Simulation summary

[r²SCAN+U] trigonal GaInNiF6 (No. 149): ΔE_f = -2.46 eV per atom
[r2SCAN meta-GGA] Cu3Au-type Mn3Ge: mean Mn on-site force constant = 128 N/m, mean Ge on-site force constant = 120 N/m
[r2SCAN meta-GGA] rhombohedral CsZn2BO3Cl2 (No. 155) (remark: without LO-TO splitting): highest-frequency Γ mode without LO–TO splitting = 1256 cm⁻¹
[r2SCAN meta-GGA] monoclinic RbZnSO4Cl (No. 14): energy above the hull (EAH) = 0.0 meV atom⁻¹, cohesive energy = 4.01 eV per atom, ρ = 3.21 g/cm³
[r2SCAN meta-GGA] B-ditantalum pentoxide: dω/dP of the highest-frequency phonon = 2.4 cm-1/GPa, Grüneisen constant of the highest-frequency vibration = 0.33, smallest Gruneisen parameter of phonon modes at 50 cm-1 and above = -0.9, bulk modulus of elasticity = 129 GPa
[r2SCAN meta-GGA] trigonal PtMgAsO6 (No. 163): root-mean-square displacement of Mg along one axis at 0 K = 0.053 Å, root-mean-square displacement of Pt along one axis at 0 K = 0.025 Å, root-mean-square displacement of As along one axis at 0 K = 0.033 Å, root-mean-square displacement of O along one axis at 0 K = 0.051 Å
[r2SCAN meta-GGA] CuNbN2 (R-3m): frequency of the strongest IR mode = 169 cm⁻¹, intensity of the strongest infrared line = 6739 km/mol, summed IR intensity ΣI_IR = 9774 km/mol, highest LO frequency of the IR-active modes = 685 cm⁻¹
[r²SCAN+SOC] BaP2 (P21/c), electrons (remark: The undoped crystal's own electrons and holes change the coefficient by 10 μV/K or more up to 10¹⁹ per cm³ at 900 K, and the second set's often at heavier doping and lower temperature too. Those values hang on the gap, and on giving electrons and holes the same relaxation time. r2SCAN usually makes a gap too narrow. HSE06 gives these bands a gap of 1.12 eV): largest ratio of power factor to scattering time at 300 K = 6.0 ×10¹⁰ W/(m K² s), largest ratio of power factor to scattering time at 600 K = 15 ×10¹⁰ W/(m K² s), largest ratio of power factor to scattering time at 900 K = 24 ×10¹⁰ W/(m K² s)
[HSE06 hybrid DFT] trigonal MnS2O6F2 (manganese(II) fluorosulfate) (No. 147): electronic dielectric constant = 2.23, RI = 1.49, optical anisotropy Δn = 0.063, below-gap reflectance = 0.039, α_e = 10.5 Å³ per formula unit
[r²SCAN+U] double perovskite CoCa2TeO6: root-mean-square displacement of Ca along one axis at 0 K = 0.048 Å, root-mean-square displacement of Co along one axis at 0 K = 0.040 Å, root-mean-square displacement of Te along one axis at 0 K = 0.028 Å, root-mean-square displacement of O along one axis at 0 K = 0.056 Å
[r2SCAN meta-GGA] rhombohedral InZr2P3O12 (No. 167): root-mean-square displacement of In along one axis at 298 K = 0.230 Å, root-mean-square displacement of Zr along one axis at 298 K = 0.068 Å, root-mean-square displacement of P along one axis at 298 K = 0.075 Å, root-mean-square displacement of O along one axis at 298 K = 0.121 Å
[r2SCAN meta-GGA] D03 CoFe3 (No. 225): root-mean-square displacement of Fe along one axis at 298 K = 0.060 Å, root-mean-square displacement of Co along one axis at 298 K = 0.060 Å
[r2SCAN meta-GGA] orthorhombic VYS3 (No. 62), T/K = 300: third-order force as a percentage of the second-order force for classical thermal displacements = 17, four-phonon scattering as a percentage of all scattering of heat-carrying phonons = 11, wave-like tunneling share of κ_L in percent = 10
[r²SCAN+U and HSE06] orthorhombic GdNiSO7H3 (No. 62): electronic dielectric constant = 2.91, vibrational part of the static dielectric constant = 5.16, RI = 1.70, optical anisotropy Δn = 0.022, below-gap reflectance = 0.068, α_e = 12.3 Å³ per formula unit
[r2SCAN meta-GGA] moganite (silicon(IV) oxide): relative change in cell parameter a (%) for a relative volume change of 1% = 0.24, per cent change in b-axis length for a unit-cell volume change of 1 per cent = 0.42, linear strain along c (%) per 1% increase in volume = 0.37
[r²SCAN+SOC] rhombohedral Sr3Bi2 (tristrontium dibismuthide) (No. 148) (remark: The undoped crystal's own electrons and holes change the coefficient by 10 μV/K or more up to 10¹⁸ per cm³ at 300 K, up to 10¹⁹ at 600 K and up to 10¹⁹ at 900 K, and the second set's often at heavier doping and lower temperature too. Those values hang on the gap, and on giving electrons and holes the same relaxation time. r2SCAN usually makes a gap too narrow. HSE06 gives these bands a gap of 0.25 eV): intrinsic conductivity normalised by the relaxation time τ at 300 K = 0.053 ×10¹⁸ per Ω m s, intrinsic conductivity normalised by the relaxation time τ at 600 K = 0.63 ×10¹⁸ per Ω m s, intrinsic conductivity normalised by the relaxation time τ at 900 K = 1.8 ×10¹⁸ per Ω m s